First-principles data

tetragonal BaAuGaSn$_{2}$ (I4mm) by r2SCAN+SOC -> mean atomic volume 26.1 Å³ per atom